Relaxed structures from a DFT study of C on Si's site next to interstitial Cu in SiO2 (P3221)

They can include metastable forms, forms that only their symmetry keeps from distorting, and reference structures, such as a clean host or a free molecule. Many lattices were held, and may come from another functional. Learned potentials proposed many of the starting structures, and made any amorphous part.

A supercell with the defect (1 C, 1 Cu, 48 O and 23 Si atoms, net moment 1 μB), relaxed in r2SCAN:
73
Lattice="0 -8.5203 -5.416 0 8.5203 -5.416 9.8384 0 -5.416" pbc="T T T"
O 8.198 0.587 -13.746
O 6.359 -1.189 -13.271
O 8.879 3.059 -13.242
Si 9.681 -4.215 -12.669
Si 9.824 4.239 -12.694
Si 7.273 -0.049 -12.577
O 8.778 -3.04 -12.056
O 8.844 5.303 -11.996
O 6.287 1.054 -11.924
O 3.106 -0.593 -11.548
O 5.704 3.6 -11.503
O 8.195 -0.634 -11.381
Si 8.678 6.442 -10.884
Si 8.909 -1.987 -10.821
Si 3.678 -1.89 -10.822
Si 6.207 2.239 -10.819
O 2.708 2.505 -10.176
O 7.673 2.489 -10.197
O 7.628 -5.972 -10.042
O 4.915 -1.175 -9.944
O 0.258 1.71 -9.759
O 2.7 -2.486 -9.713
O 7.742 5.949 -9.669
O 5.191 1.831 -9.629
O 8.339 -2.549 -9.456
Cu 6.707 -3.144 -9.052
Si 1.25 -2.209 -9.058
C 5.803 -1.497 -9.07
Si 8.708 -6.555 -8.99
Si 3.725 2.072 -8.996
Si 8.695 2.066 -9.031
Si 6.286 6.217 -9.03
O 5.305 -4.164 -8.623
O 0.759 -3.614 -8.445
O 5.764 4.841 -8.371
O 3.228 0.695 -8.329
O 8.229 0.677 -8.345
O 5.988 -0.591 -8.178
O 1.364 -1.094 -7.901
O 8.706 3.182 -7.87
O 3.798 3.218 -7.842
O 3.648 -5.722 -7.589
Si 7.213 0.094 -7.259
Si 4.629 -4.466 -7.223
Si 2.335 -0.018 -7.187
Si 4.827 4.279 -7.185
O 1.302 -7.351 -6.667
O 3.81 -3.231 -6.554
O 1.422 1.09 -6.461
O 6.345 1.167 -6.467
O 4.075 5.524 -6.479
O 7.981 -0.833 -6.221
O 0.773 -4.856 -6.095
O 3.33 -0.712 -6.122
O 0.96 3.662 -6.127
O 5.707 3.611 -6.017
Si 1.279 -6.256 -5.472
Si 3.836 -2.076 -5.419
Si 1.376 2.295 -5.389
Si 6.189 2.262 -5.289
O 0.647 -1.755 -5.044
O 5.324 -1.83 -4.83
O 0.265 6.843 -4.817
O 2.812 2.564 -4.714
O 5.185 1.679 -4.17
O 0.325 1.875 -4.236
O 2.928 -2.485 -4.142
Si 1.385 -2.281 -3.694
Si 3.716 1.919 -3.538
O 0.886 -3.684 -3.061
O 3.106 0.481 -3.121
O 1.236 -1.187 -2.499
Si 2.173 -0.019 -1.903

A supercell with the defect (1 C, 1 Cu, 48 O and 23 Si atoms, net moment 1 μB), relaxed in HSE06:
73
Lattice="0 -8.5203 -5.416 0 8.5203 -5.416 9.8384 0 -5.416" pbc="T T T"
O 8.196 0.6 -13.734
O 6.366 -1.181 -13.28
O 8.881 3.071 -13.255
Si 9.694 -4.207 -12.677
Si 9.831 4.237 -12.697
Si 7.276 -0.049 -12.575
O 8.793 -3.04 -12.054
O 8.858 5.287 -11.977
O 6.288 1.042 -11.913
O 3.128 -0.6 -11.567
O 5.728 3.591 -11.534
O 8.196 -0.643 -11.389
Si 8.679 6.437 -10.883
Si 8.908 -1.989 -10.821
Si 3.688 -1.888 -10.822
Si 6.202 2.237 -10.826
O 2.68 2.505 -10.155
O 7.657 2.482 -10.187
O 7.599 -5.971 -10.024
O 4.915 -1.176 -9.934
O 0.228 1.712 -9.779
O 2.69 -2.474 -9.732
O 7.735 5.954 -9.675
O 5.17 1.853 -9.648
O 8.32 -2.55 -9.47
Cu 6.707 -3.181 -9.059
Si 1.252 -2.193 -9.063
C 5.803 -1.497 -9.07
Si 8.695 -6.549 -8.991
Si 3.718 2.089 -8.994
Si 8.692 2.076 -9.033
Si 6.287 6.22 -9.028
O 5.266 -4.139 -8.623
O 0.773 -3.593 -8.439
O 5.78 4.848 -8.357
O 3.244 0.717 -8.307
O 8.24 0.698 -8.324
O 6.012 -0.583 -8.203
O 1.38 -1.074 -7.917
O 3.801 3.242 -7.854
O 8.716 3.204 -7.891
O 3.655 -5.737 -7.576
Si 7.221 0.089 -7.263
Si 4.626 -4.474 -7.222
Si 2.353 -0.019 -7.184
Si 4.836 4.282 -7.184
O 1.312 -7.364 -6.653
O 3.807 -3.264 -6.519
O 4.103 5.522 -6.461
O 1.446 1.073 -6.437
O 6.352 1.14 -6.45
O 7.983 -0.857 -6.242
O 0.974 3.642 -6.152
O 0.776 -4.868 -6.112
O 3.346 -0.738 -6.141
O 5.707 3.586 -6.029
Si 1.268 -6.261 -5.472
Si 3.833 -2.091 -5.412
Si 1.378 2.29 -5.387
Si 6.176 2.244 -5.29
O 0.638 -1.745 -5.032
O 5.316 -1.84 -4.819
O 0.254 6.851 -4.81
O 2.796 2.578 -4.691
O 0.309 1.881 -4.253
O 5.164 1.675 -4.178
O 2.917 -2.474 -4.138
Si 1.379 -2.27 -3.69
Si 3.706 1.923 -3.532
O 0.881 -3.671 -3.059
O 3.093 0.487 -3.125
O 1.238 -1.183 -2.492
Si 2.179 -0.021 -1.901

A supercell with the defect (1 C, 1 Cu, 48 O and 23 Si atoms, net moment 1 μB), relaxed in PBEsol:
73
Lattice="0 -8.5203 -5.416 0 8.5203 -5.416 9.8384 0 -5.416" pbc="T T T"
O 8.203 0.559 -13.758
O 6.335 -1.2 -13.254
O 8.859 3.043 -13.217
Si 9.676 -4.216 -12.668
Si 9.805 4.244 -12.693
Si 7.263 -0.05 -12.576
O 8.763 -3.024 -12.08
O 8.813 5.325 -12.019
O 6.272 1.074 -11.946
O 3.106 -0.56 -11.534
O 5.699 3.626 -11.467
O 8.174 -0.623 -11.355
Si 8.677 6.452 -10.878
Si 8.899 -1.989 -10.82
Si 3.677 -1.879 -10.829
Si 6.215 2.245 -10.815
O 2.736 2.516 -10.196
O 7.699 2.492 -10.213
O 7.654 -5.979 -10.066
O 4.941 -1.172 -9.967
O 2.723 -2.486 -9.693
O 0.288 1.701 -9.733
O 5.217 1.813 -9.607
O 7.756 5.939 -9.648
O 8.343 -2.581 -9.448
Cu 6.696 -3.134 -9.052
Si 1.254 -2.216 -9.055
C 5.803 -1.508 -9.067
Si 8.716 -6.566 -8.986
Si 3.733 2.059 -8.997
Si 8.708 2.055 -9.029
Si 6.283 6.21 -9.029
O 5.34 -4.215 -8.631
O 0.763 -3.639 -8.46
O 8.24 0.648 -8.359
O 3.222 0.664 -8.357
O 5.758 4.817 -8.387
O 5.982 -0.603 -8.17
O 1.338 -1.106 -7.879
O 3.785 3.193 -7.82
O 8.693 3.164 -7.85
O 3.645 -5.731 -7.574
Si 7.208 0.104 -7.256
Si 4.639 -4.469 -7.222
Si 2.324 -0.017 -7.188
Si 4.816 4.277 -7.185
O 1.28 -7.337 -6.682
O 3.811 -3.208 -6.592
O 1.411 1.116 -6.482
O 6.322 1.202 -6.504
O 4.042 5.538 -6.512
O 7.971 -0.797 -6.177
O 0.772 -4.834 -6.073
O 3.328 -0.689 -6.107
O 0.947 3.696 -6.103
O 5.705 3.646 -5.99
Si 1.287 -6.249 -5.468
Si 3.836 -2.072 -5.426
Si 1.384 2.313 -5.388
Si 6.193 2.274 -5.289
O 0.646 -1.742 -5.05
O 5.335 -1.823 -4.843
O 0.282 6.848 -4.831
O 2.837 2.589 -4.73
O 5.202 1.654 -4.166
O 0.353 1.866 -4.215
O 2.932 -2.505 -4.144
Si 1.381 -2.288 -3.697
Si 3.724 1.922 -3.542
O 0.883 -3.705 -3.073
O 3.097 0.474 -3.143
O 1.228 -1.2 -2.484
Si 2.166 -0.011 -1.908

A supercell with the defect (1 C, 1 Cu, 48 O and 23 Si atoms, net moment 1 μB), relaxed in RPBE:
73
Lattice="0 -8.5203 -5.416 0 8.5203 -5.416 9.8384 0 -5.416" pbc="T T T"
O 8.194 0.538 -13.778
O 6.309 -1.206 -13.238
O 8.852 3.029 -13.204
Si 9.661 -4.219 -12.661
Si 9.801 4.241 -12.684
Si 7.252 -0.048 -12.577
O 8.741 -3.02 -12.078
O 6.261 1.091 -11.961
O 8.789 5.325 -12.024
O 3.095 -0.55 -11.513
O 5.711 3.659 -11.48
O 8.179 -0.601 -11.351
Si 8.684 6.457 -10.875
Si 8.907 -1.976 -10.82
Si 3.679 -1.88 -10.828
Si 6.223 2.269 -10.826
O 2.744 2.53 -10.208
O 7.719 2.515 -10.235
O 7.67 -5.971 -10.078
O 4.969 -1.175 -9.988
O 2.744 -2.503 -9.675
O 0.304 1.679 -9.716
O 5.232 1.834 -9.605
O 7.769 5.945 -9.633
O 8.371 -2.557 -9.433
Cu 6.718 -3.176 -9.053
Si 1.264 -2.228 -9.05
C 5.816 -1.527 -9.069
Si 8.72 -6.578 -8.986
Si 3.737 2.062 -9.003
Si 8.706 2.052 -9.034
Si 6.282 6.211 -9.029
O 5.29 -4.208 -8.652
O 0.765 -3.654 -8.454
O 8.224 0.633 -8.386
O 3.222 0.655 -8.378
O 5.756 4.804 -8.403
O 5.966 -0.638 -8.139
O 1.331 -1.11 -7.873
O 3.77 3.186 -7.808
O 8.674 3.155 -7.841
O 3.634 -5.743 -7.562
Si 7.206 0.1 -7.256
Si 4.618 -4.46 -7.226
Si 2.322 -0.009 -7.194
Si 4.811 4.277 -7.188
O 1.26 -7.335 -6.69
O 3.779 -3.2 -6.595
O 1.397 1.133 -6.503
O 6.311 1.208 -6.52
O 4.023 5.543 -6.53
O 7.993 -0.768 -6.16
O 0.754 -4.828 -6.052
O 3.333 -0.662 -6.099
O 0.942 3.715 -6.076
O 5.712 3.659 -5.987
Si 1.284 -6.25 -5.465
Si 3.835 -2.059 -5.426
Si 1.387 2.316 -5.384
Si 6.198 2.275 -5.294
O 0.665 -1.737 -5.061
O 5.348 -1.813 -4.86
O 0.305 6.84 -4.843
O 2.851 2.584 -4.735
O 5.219 1.638 -4.159
O 0.364 1.851 -4.203
O 2.946 -2.503 -4.128
Si 1.383 -2.295 -3.694
Si 3.733 1.91 -3.537
O 0.893 -3.724 -3.069
O 3.106 0.455 -3.14
O 1.211 -1.206 -2.476
Si 2.157 -0.015 -1.903
